In5Ga3P5Sb3 in P1, Ru substituting for Ga (site 2 of 3), 1 in 6 | r2SCAN (remark: doubtful: the moment doesn't fit the electron count, so bands are partly filled on this k-mesh) | net spin moment of the cell 0.889 μB | largest spin moment on one atom 0.404 μB
ZnMg₂O₃ in I4/mmm, tetragonal, P incorporated on the O sublattice (next to 2 Mg and 4 Zn), 1 out of 15 | PBEsol (remark: doubtful) | net spin moment of the cell 0.500 μB | largest spin moment on one atom 0.121 μB
MnAc₂O₂Se₂ in P-1, triclinic, neutral missing Ac atom, 28-atom simulation cell | SCAN | net spin moment of the cell 1 μB | largest spin moment on one atom 4.405 μB
rhombohedral BiFeO3 in R3c, Pd substituting for Fe, 1 in 6 | r2SCAN | net spin moment of the cell 4 μB | largest spin moment on one atom 3.888 μB
BSF in P21/m, neutral F vacancy, 24-atom cell | r2SCAN+D3(BJ) | net spin moment of the cell 1 μB
ordered Hf₀.₅Ti₀.₅FeIrGa in P-4m2, tetragonal, Sn incorporated on the Ga sublattice (site 1 of 2), 1 out of 8 | SCAN+rVV10 (remark: doubtful: the moment doesn't fit the electron count, so bands are partly filled on this k-mesh) | net spin moment of the cell 0.803 μB | largest spin moment on one atom 1.117 μB
NaLa2RuO6 in P21/c, Ca substituting for Na, 1 in 4 | SCAN+rVV10 (remark: not the ground state) | net spin moment of the cell 11 μB | largest spin moment on one atom 1.947 μB
Al₅In₂P₄As₃ in R3m, rhombohedral, neutral missing As atom (site 1 of 3), 42-atom simulation cell | HSE06 (remark: doubtful) | net spin moment of the cell 1 μB
Fe₂RbTe₃ in Cmcm, orthorhombic, neutral Te-on-Fe antisite, 24-atom simulation cell | HSE06 | net spin moment of the cell 2 μB | largest spin moment on one atom 3.391 μB
Sn₂Ge₉Si in P3m1, trigonal, In incorporated on the Ge sublattice (site 7 of 9), 1 out of 36 | PBEsol (remark: doubtful) | net spin moment of the cell 0.349 μB | largest spin moment on one atom 0.015 μB
PtCoF₆ in P-31c, trigonal, neutral missing Pt atom, 48-atom simulation cell | PBEsol | net spin moment of the cell 22 μB | largest spin moment on one atom 2.730 μB
Ba2CaMnO6 in Fm-3m, Ru substituting for Mn, 1 in 4 | HSE06 | net spin moment of the cell 5 μB | largest spin moment on one atom 2.528 μB